Computed values

r²SCAN with HSE06 band edges run on Fe3Al2Si3 (P-1), In on Si's site, site 2i at 0.46 0.59 0.65 (remark: further charges may be stable) finished: zero-phonon energy for hole capture at a centre of charge -2 = 0.61 eV, reorganisation energy λ for hole capture by a centre of charge -2 = 0.11 eV, mean phonon energy ħω for hole capture at q = -2 = 42 meV, lower bound on the Huang–Rhys factor S for hole capture in charge state -2 = 2.7, classical hole capture barrier from the configuration coordinate diagram (initial charge -2) = 0.55 eV, free-to-bound emission peak (radiative hole capture, initial q = -2) = 0.50 eV
DFT (r2SCAN) run on bixbyite yttrium(III) oxide, migration of the lithium interstitial, 1+ charge state finished: energy barrier for three-dimensional migration = 0.80 eV